DFT results

| formula | symmetry | case | method | remark | result |
|---|---|---|---|---|---|
| KSTl | P21/m | - | revPBE0 | - | calculated direct band gap 3.217 eV; polycrystalline shear modulus in the Voigt-Reuss-Hill approximation 8.12 GPa; E_VRH 20.45 GPa; Poisson's ratio νH in the Hill approximation 0.260; polycrystalline longitudinal sound velocity 2.365 km s⁻¹; polycrystalline transverse sound velocity 1.347 km s⁻¹ |
| AsCdHfN | R-3m | - | HSE | - | DOS within ~0.2 eV of EF 0.307 states/eV per atom |
| WC-type NbN | P-6m2 | -1% uniaxial strain along [11-20] | r2SCAN+D3(BJ) | - | DOS within ~0.2 eV of EF 0.086 states/eV per atom; strain energy per atom 1.762 meV per atom; uniaxial stress σ (positive in tension) -5.474 GPa |
| MgO4Zn3 | P3m1 | +0.75% uniaxial strain along [0001] | r²SCAN | - | volume 11.9 Å³ per atom |
| GaN2Y | P-4m2 | -0.5% uniaxial strain along [100] | CAM-B3LYP | - | calculated band gap Eg 4.62 eV |
| In5AlAs2Sb4 | P3m1 | on the lattice of Ga5AlAs2Sb4 | r²SCAN | - | calculated band gap Eg 0.34 eV |
| CuSb2 | Pnnm | - | HSE | - | volume 23.1 Å³ per atom |
| CdSe5Zn4 | R3m | -2.25% biaxial strain in the (0001) plane | GGA-PBEsol | - | volume 22.7 Å³ per atom |
| GeSiSn2 | P3m1 | - | HSE | - | DOS within ~0.2 eV of EF 0.102 states/eV per atom |
| AlBaHSn | P3m1 | - | GGA-PBEsol | doubtful: two programs disagree under PBEsol | directionally averaged hole effective mass (harmonic mean) 0.417 mₑ |
| Ba2GeN4Si | I-4 | - | PET-OMAD-S+D3(BJ) (machine-learned potential) | without LO-TO splitting | highest phonon wavenumber at q = 0 (without LO–TO splitting) 877 cm⁻¹ |
| AsGa3P2 | P3m1 | on the lattice of Al3P2As | HSE12 | - | calculated direct band gap 2.415 eV |
| Hf2Mo2V | R-3m | +2.4% uniaxial strain along [11-20] | r²SCAN | - | DOS within ~0.2 eV of EF 1.026 states/eV per atom; strain energy per atom 3.412 meV per atom; uniaxial stress σ (positive in tension) 2.752 GPa |
| CoGe2Hf | P4/nmm | +4.5% biaxial strain in the (110) plane | r²SCAN | - | strain component in the direction normal to (110) -2.085 % |
| BAl2N3 | Cmc21 | - | GGA-PBEsol | - | volume 8.7 Å³ per atom |
| AgBr3IK3 | Cm | - | GGA-PBEsol | - | bulk modulus 14 GPa |